{"formula": "M-type lutetium tantalate", "sg": "C2/c, No. 15", "case": "biaxially strained by -0.5% in the (010) plane", "experiment": "unstrained LuTaO4 (phase not stated): density = 9.75 g/cm³", "xc": "PBE", "length of lattice vector a [Å]": 6.905, "cell length b [Å]": 10.92, "lattice parameter c [Å]": 5.024, "mass per unit volume [g/cm3]": 9.761, "mean nearest-neighbour (NN) spacing [Å]": 1.964, "distance from lutetium to the closest atom in its first coordination shell [Å]": 2.237}
{"formula": "HfVO₄", "sg": "Pmc2₁, No. 26", "xc": "SevenNet-0 (machine-learned potential)", "remark": "without LO-TO splitting", "top zone-centre optical mode [cm-1]": 926}
{"formula": "Hf₃Si₅C₄Ge₄", "sg": "P3m1, No. 156", "case": "5 GPa", "xc": "r2SCAN", "electronic density of states near the Fermi level (within about 0.4 eV) [states/eV per atom]": 0.201}
{"formula": "Al3NSb2", "sg": "P3m1", "case": "-3.6% biaxial strain in the (0001) plane", "xc": "PBE", "average in-plane normal stress (+ tensile, − compressive) [GPa]": -2.485}